Calculated properties

compound, space group, theory, result
Ba3N3W, No. 176, r²SCAN+rVV10, interband part of Im ε(ω) at a photon energy of 0.5 eV 0.74; interband part of Im ε(ω) at a photon energy of 0.75 eV 4.4; interband part of Im ε(ω) at a photon energy of 1 eV 6.1; interband part of Im ε(ω) at a photon energy of 1.25 eV 4.4; interband part of Im ε(ω) at a photon energy of 1.5 eV 3.3; interband part of Im ε(ω) at a photon energy of 2 eV 2.2
Ta2S, P4/nmm, r²SCAN+rVV10, interband part of Im ε(ω) at a photon energy of 3 eV 13; interband part of Im ε(ω) at a photon energy of 5 eV 9.8
ordered Ba0.5Ca0.5Sb2, No. 6, r²SCAN+rVV10, interband part of Im ε(ω) at a photon energy of 3 eV 15; interband part of Im ε(ω) at a photon energy of 5 eV 6.9
Hg2K2ORb2, No. 12, DFT (r2SCAN), interband part of Im ε(ω) at a photon energy of 0.5 eV 22; interband part of Im ε(ω) at a photon energy of 0.75 eV 9.7; interband part of Im ε(ω) at a photon energy of 1 eV 6.1; interband part of Im ε(ω) at a photon energy of 1.25 eV 3.8; interband part of Im ε(ω) at a photon energy of 1.5 eV 4.0; interband part of Im ε(ω) at a photon energy of 2 eV 3.7